HSE06+SOC gives conduction electrons in ordered Sn$_{0.5}$Ge$_{0.5}$O$_{2}$ (space group Cmmm, #65) a (PF/τ)_max (300 K) of 2.0 ×10¹⁰ W/(m K² s), a (PF/τ)_max (600 K) of 5.6 ×10¹⁰ W/(m K² s) and a (PF/τ)_max (900 K) of 10 ×10¹⁰ W/(m K² s).
r2SCAN+rVV10 predicts that Y$_{2}$Ag$_{2}$Te$_{3}$Se (space group Cm, #8) has an average phonon frequency of the Ag atoms of 68 cm^-1, an average phonon frequency of the Y atoms of 129 cm^-1, an average phonon frequency of the Te atoms of 106 cm^-1 and an average phonon frequency of the Se atoms of 127 cm^-1.
r2SCAN meta-GGA gives LiCa$_{4}$B$_{3}$N$_{6}$ (space group Im$\bar{3}$m, #229) a wavenumber of the most intense Raman band of 1096 cm^-1, a percentage contribution of the strongest mode to the total integrated Raman intensity of 82, a scattering efficiency of the most intense Raman band of 330 ×10⁻⁹ per cm per sr, a differential Raman cross section per unit volume summed over all lines of 410 ×10⁻⁹ per cm per sr and an orientationally averaged clamped-ion permittivity of 4.09.
r2SCAN+U predicts that ZnIn2CrO6 (space group P1) has a constant-volume specific heat (Cv, 298 K) of 0.437 J g⁻¹ K⁻¹.
HSE06+SOC predicts that conduction electrons in BaBiVO$_{5}$ (space group P$\bar{1}$, #2) has a thermopower at 600 K for a doping level of 1e+18 cm⁻³ of -730 μV/K, a thermopower at 600 K for a doping level of 1e+19 cm⁻³ of -532 μV/K, a thermopower at 600 K for a doping level of 1e+20 cm⁻³ of -334 μV/K and a thermopower at 600 K for a doping level of 1e+21 cm⁻³ of -140 μV/K.
r2SCAN+SOC gives ordered HfSe$_{1.5}$S$_{0.5}$ (space group P$\bar{3}$m1, #164) (remark: The undoped crystal's own electrons and holes change the coefficient by 10 μV/K or more up to 10¹⁹ per cm³ at 900 K, and the second set's often at heavier doping and lower temperature too. Those values hang on the gap, and on giving electrons and holes the same relaxation time. r2SCAN usually makes a gap too narrow. HSE06 gives these bands a gap of 1.05 eV) an intrinsic carrier concentration at 600 K of 8.7e+16 per cm³ and an intrinsic carrier concentration at 900 K of 1.9e+18 per cm³.
r2SCAN meta-GGA predicts that Sr2TiO3F2 (space group P4/nmm) has a minimum Ti–O interatomic distance of 1.75 Å, a minimum Sr–F interatomic distance of 2.42 Å and a minimum Sr–O interatomic distance of 2.47 Å.
r2SCAN meta-GGA predicts that LaHfO2N (space group I212121) has a wavenumber of the most intense Raman band of 124 cm^-1, a percentage contribution of the strongest mode to the total integrated Raman intensity of 23, a scattering efficiency of the most intense Raman band of 330 ×10⁻⁹ per cm per sr, a differential Raman cross section per unit volume summed over all lines of 1500 ×10⁻⁹ per cm per sr and an orientationally averaged clamped-ion permittivity of 5.81.